We ran r2SCAN on HSE06 geometries on a gallium–indium defect pair (Ga_Si–In_Si) in elemental silicon (Si) (charge -1, spin 1/2, about C3v symmetry, nucleus: Si with 4 Si at 2.35 to 2.36 Å, 5.78 Å from the atom with the most spin, mean of 3 alike) (remark: the isotropic part lacks core polarization) and found that its isotropic hyperfine constant a(²⁹Si) is -13.5 MHz and its b(²⁹Si) (A∥ = a + 2b) is -1.93 MHz.
When interstitial Au in β-Si3N4 [P63/m] (charge -2, spin 1/2, about Cs symmetry, nucleus: Si with 4 N at 1.68 to 1.74 Å, 5.54 Å from the atom with the most spin) is calculated with DD-PBE0 on HSE06 geometries (remark: this charge is never the stable one; the isotropic part lacks core polarization), the isotropic hyperfine constant a(²⁹Si) is -19.6 MHz and the b(²⁹Si) (A∥ = a + 2b) is -1.06 MHz.
When a nitrogen–oxygen defect pair (Nᵢ–Oᵢ) in 4H-carborundum (4H polytype, charge 0, spin 1/2, about Cs symmetry, nucleus: Si with 1 N at 1.72 Å and 3 C at 1.84 to 1.88 Å, 1.72 Å from the atom with the most spin) is calculated with DD-PBE0 on HSE06 geometries (remark: this charge is never the stable one; the isotropic part lacks core polarization), the isotropic hyperfine constant a(²⁹Si) is 12.2 MHz and the b(²⁹Si) (A∥ = a + 2b) is -0.10 MHz.
When As on Si's site next to a vacancy of Si in alpha-quartz SiO2 [P3221] (charge 0, spin 1/2, about C1 symmetry, nucleus: Si with 4 O at 1.61 to 1.62 Å, 3.12 Å from the atom with the most spin) is calculated with PBEsol on HSE06 geometries (remark: the isotropic part lacks core polarization), the isotropic hyperfine constant a(²⁹Si) is 0.16 MHz and the b(²⁹Si) (A∥ = a + 2b) is -0.40 MHz.